Simulation summary

## adsorbate-free Al (111) facet, Al atom (bonded to O and 2 C) of intact adsorbed AlMe2(OiPr), coverage 0.91 per nm²
r²SCAN ΔSCF on r²SCAN+rVV10 geometries results
remark: its lab check passed, but had no case like this
binding energy of the Al 2p3/2 photoemission line (zero at the Fermi level, calibrated using one measured line): 72.95 eV
binding energy offset of the aluminum 2p3/2 photoemission peak from the substrate's own peak: 0.30 eV
Al 2p3/2 CLS in the initial-state approximation, relative to the substrate peak: -0.61 eV
Al 2p3/2 XPS shift due to final-state effects, measured from the substrate's own peak: 0.91 eV